Formula	System	Theory	Remark	Result
amorphous HfO$_2$ with 6.7 OH per 100 Å² of surface	reaction MoCp2H2 → MoH(C5H5)2* + H* (MoCp2H2 = bis(cyclopentadienyl)dihydridomolybdenum), surface cell area 1.19 nm², p = 10 Pa	transition-state theory on rev-vdW-DF2//r2SCAN+rVV10	this method missed its lab check on sticking probabilities; from a constrained structure, not a true saddle; one patch of a glass that a learned potential made; with estimated vibrations	log k (base 10, k in s⁻¹) for the surface reaction from the adsorbed state at 250 °C -12.0
clean TiN(100)	reaction LaCp3 → La(C5H5)2* + C5H5* (LaCp3 = tris(cyclopentadienyl)lanthanum) at a full inhibitor layer of butanethiol (bound by BuSH → C4H9S* + ½ H2; 5.6 per nm²), lateral cell area: 1.78 nm²	r2SCAN+rVV10	not checked against measurements; a surface atom is drawn up, over an unknown barrier; its electronic state is in doubt; the inhibitors move aside, over an unknown barrier; the reference layer relaxed to a lower form; the top may be a constrained point on the way into the layer	E$_{TS}$ − E(separated reactants) 8.17 eV; shift of the transition-state energy by the inhibitor, inhibited less uninhibited surface, each at its best site 8.94 eV